PaTi2O2 [Cmmm, No. 65]
functional: r²SCAN
ρ_calc: 9.00 g/cc
cohesive energy: 6.52 eV/atom
DOS at the Fermi level: 0.568 per eV per atom

CsRbCl [R3m, No. 160]
functional: r2SCAN+rVV10
ρ_calc: 2.46 g/cc
cohesive energy: 2.45 eV/atom
DOS at the Fermi level: 0.33 per eV per atom

Ba3Tm2O6 [R3, No. 146]
functional: r²SCAN
ρ_calc: 6.55 g/cc

EuHF [Pnma, No. 62]
functional: r²SCAN
ρ_calc: 6.44 g/cc
E_hull (compound itself excluded from the hull): 22 meV per atom
cohesive energy: 4.16 eV/atom

NaLiCa2F6 [R3]
functional: r²SCAN
ρ_calc: 2.80 g/cc
cohesive energy: 4.90 eV/atom

Na2Pd3Se4 [Immm]
functional: r²SCAN
ρ_calc: 5.91 g/cc
E_hull (compound itself excluded from the hull): 9 meV per atom
cohesive energy: 3.42 eV/atom

LiBr·H2O [P2, No. 3]
functional: r2SCAN+D4
ρ_calc: 2.66 g/cc
E_hull (compound itself excluded from the hull): 32 meV per atom
observed: LiBr(H2O) (phase not stated): density = 2.51 g/cm³

CsMnTaS4 [I-4]
functional: r²SCAN
ρ_calc: 3.79 g/cc
cohesive energy: 4.64 eV/atom